DFT results

When a nanosheet of ZrTiSeS3O2 is calculated with DFT (LDA) (remark: doubtful: it includes the strain energy of another functional's geometry), the energy of mixing from ZrTiSeS5 and ZrTiSeO5 as such sheets is 169.1 meV/atom.